According to DFT (PBE), Mg6Zn2CN (P4/mmm) (-0.8% biaxial strain in the (100) plane) has a mean atomic volume of 16 Å^3/atom.
At the PBE0@PBE level, fersmite (calcium metaniobate) (+1.5% (001) biaxial strain, out-of-plane dimension fixed) (remark: doubtful: the step to a band edge, which was taken from another method's bands, may not hold here) shows a theoretical E<sub>gap</sub> of 6.5 eV.